| Compound | Symmetry | Functional | Formation energy [eV/atom] | experiment |
|---|---|---|---|---|
| Bi$_3$Pd$_5$Sc$_2$ | C2/c, No. 15 | r2SCAN+rVV10 | -0.6 | - |
| AlSi2Bi | R3m | r2SCAN+rVV10 | 0.2 | - |
| NbPTe3Se | P-1 | r2SCAN+rVV10 | -0.3 | - |
| AlCo$_2$CaSi$_2$ | Amm2, No. 38 | r2SCAN | -0.5 | - |
| NiRb$_2$Se$_3$ | Pnma, No. 62 | r2SCAN | -0.9 | - |
| NiCs$_2$As$_2$ | Cmcm, No. 63 | r2SCAN | -0.5 | - |
| Al$_2$GaCuO$_5$ | Pmn2$_1$, No. 31 | r2SCAN | -2.5 | - |
| Y$_2$Ca$_3$Sb$_4$ | Pna2$_1$, No. 33 | r2SCAN | -1.3 | - |
| Hf3V7MnAl | P3m1 | r2SCAN | 0.0 | - |
| V3B4 | Immm | r2SCAN | -0.9 | formation enthalpy = -486.6 kJ/mol, or -0.72047 eV/atom (298 K) |
| SrMnO2(SO4) | Pnma | r2SCAN+U | -2.1 | - |
| ZrTiMn4 | P63mc | PBEsol | -0.2 | - |
| IrNiCl$_5$ | C2/m, No. 12 | r2SCAN+U+rVV10 | -0.8 | - |
| CuNbSiSb | P4/nmm, No. 129 | r2SCAN+rVV10 | -0.3 | - |
| LaBi3O6 | P-1 | r2SCAN+rVV10 | -1.9 | - |
| Mn2CoAl2Ge | P4/mmm | r2SCAN | -0.3 | - |